Computed values

We ran PBEsol ΔSCF on r²SCAN+rVV10 geometries on a C atom (bonded to O and Co, and to 3 Mo of the surface; one of 2 alike) of intact adsorbed Co(CO)3(NO) on clean Mo(110) (at a coverage of 0.89/nm²) (remark: not checked against measurements) and found that its C 1s BE shift (adsorbate-free surface WF added, ref. C bound to O and Co in Co(CO)$_{3}$(NO) gas) is -4.12 eV.

We ran HSE06 ΔSCF on r²SCAN+rVV10 geometries on a B atom (bonded to 3 C, and to O of the surface) of intact adsorbed BMe3 on hydroxylated (-111) face of monoclinic-phase HfO$_{2}$ bearing 2.3 terminal and 2.3 bridging OH groups per square nanometer (at a coverage of 0.76/nm²) (remark: its lab check passed, but had no case like this) and found that its B 1s core-level binding energy (CLBE, from the surface's pre-adsorption vacuum level, aligned to one measured peak) is 193.40 eV.

When the reaction HCOOH* → CHOH* + O* on Ir(111) precovered with 2.5 Me-amd per nm² (1.61 nm² cell, Me-amd: N,N'-dimethylacetamidinate) is calculated with harmonic transition-state theory on RPBE//rev-vdW-DF2, the base-10 logarithm of the forward reaction rate constant in s⁻¹ at 200 °C is -7.7, the base-10 logarithm of the forward reaction rate constant in s⁻¹ at 300 °C is -4.5, the base-10 logarithm of the forward reaction rate constant in s⁻¹ at 400 °C is -2.3 and the log10 k$_{b}$ (s⁻¹ per site, unit coverages) at 300 °C is 5.3.

When Cu on Ga's site next to Si on As's site in zinc-blende GaAs (F-43m) (charge -1, atom: As with 1 Cu at 2.35 Å and 3 Ga at 2.43 to 2.46 Å, 2.4 Å from the defect) is calculated with r²SCAN ΔSCF (remark: such values missed their lab check; one k-point can split like atoms by about 0.3 eV), the binding-energy shift of the As 3d photoemission peak from its position in the defect-free material is -0.61 eV, the initial-state component of the arsenic 3d XPS chemical shift, referenced to the defect-free host is -0.54 eV and the core-hole screening component of the arsenic 3d XPS chemical shift vs. the defect-free crystal is -0.07 eV.

When V_O+H near the interface of the HfO$_{2}$/SiO$_{2}$/Si(001) stack (model 2) (0.8 Å deep in a-SiO$_{2}$ from interface 1 (top (001) surface of Si)) is calculated with DFT (r2SCAN) (remark: one site in one model; not checked against measurements), the E$_{b}$ vs. free H atom (E$_{F}$ = E$_{V}$ of Si, positive if bound) is 1.58 eV.

We ran r²SCAN+rVV10 on the band of the umbrella of CH3 bonded to Si (3 modes per cell) at the reacting site after the step SiMe3(NMe2) → SiMe3* + NMe2* on clean β-Ga$_{2}$O$_{3}$(010) slab (supercell cross-section 1.4 nm²) (remark: such values missed their lab check in r2SCAN+rVV10; the product may have lower forms) and found that its lowest harmonic frequency in the band is 1257 1/cm, its harmonic wavenumber of the highest mode in the band is 1276 1/cm, its harmonic vibrational wavenumber for light polarised along the surface normal is 1270 1/cm and its harmonic wavenumber for an electric field parallel to the surface is 1263 1/cm.

We ran r²SCAN + a Boltzmann size-effect model on BMo (I4$_{1}$/amd, no. 141) ((110) single crystal, transport along [1-10], fully diffuse surface scattering (p = 0)) (remark: not checked against measurements; its bulk resistivity comes from a calculation that missed its lab check) and found that its electrical resistivity as a 5 nm thin film at 295 K is 18.8 μΩ cm, its electrical resistivity as a 10 nm thin film at 295 K is 15.4 μΩ cm and its electrical resistivity as a 20 nm thin film at 295 K is 13.6 μΩ cm.

When interstitial P (P$_{i}$) diffusion in NTa$_{2}$ (P-31m, no. 162) (in its stable configuration P displaces N and occupies its site, in the direction of fastest diffusion, which lies in the (001) plane) is calculated with r²SCAN+rVV10 + harmonic transition-state theory on rescaled r²SCAN geometries and vibrations (remark: not checked against measurements; the lowest interstitial has a host atom off its site, which may take a high barrier to reach; in the undisturbed crystal it would dissolve less, bind to vacancies more strongly and perhaps move faster; one saddle of the network is mostly a move of host atoms, with an assumed prefactor; reaching this path from the most stable site may cost more), the log10 of the diffusion coefficient in m²/s at 100 °C is -41.9, the log10 of the diffusion coefficient in m²/s at 400 °C is -26.2, the log10 of the diffusion coefficient in m²/s at 800 °C is -18.9, the apparent activation energy of the diffusion coefficient at 400 °C is 2.60 eV and the log₁₀[D₀/(m² s⁻¹)] at 400 °C is -6.7.

When interstitial K in α-quartz O$_{2}$Si (charge 0, spin 1/2, about C1 symmetry, nucleus: O with 2 Si at 1.60 to 1.62 Å, 3.32 Å from the atom with the most spin) is calculated with hybrid DFT (HSE06) (remark: this charge is never the stable one), the atomic p spin population ρ$_{p}$ (PAW sphere) is 0.002 electrons.

When the reaction Hf(MeCp)(NH)* → Hf(MeCp)* + NH* on Hf/N-terminated HfN(100) is calculated with r²SCAN+rVV10//rev-vdW-DF2 (remark: this method puts whole depositions too far uphill), the ΔE$_{rxn}$ (species adsorbed separately) is 1.95 eV.

When Al-site Ga near the a-Al$_{2}$O$_{3}$/a-InGa$_{3}$Zn$_{2}$O$_{8}$ interface (distance to interface 2 = 2.0 Å, in a-Al$_{2}$O$_{3}$, O coordination number 4) is calculated with hybrid DFT (HSE06) (remark: one site in one model; this method missed its lab check), the isotropic hyperfine coupling constant A$_{iso}$ of the 17O nucleus with the most spin density, charge state +1 is -46.5 MHz.

When a lone Mg ad-atom on W(110) is calculated with transition-state theory on PBEsol with r²SCAN+rVV10's prefactor (remark: the same calculation in r2SCAN+rVV10 missed its lab check on barriers), the hopping rate per path in the easiest direction at 25 °C is 2.8e+08 s⁻¹, the hopping rate per path in the easiest direction at 100 °C is 1.8e+09 s⁻¹, the hopping rate per path in the easiest direction at 250 °C is 1.6e+10 s⁻¹ and the hopping rate per path in the easiest direction at 400 °C is 5.1e+10 s⁻¹.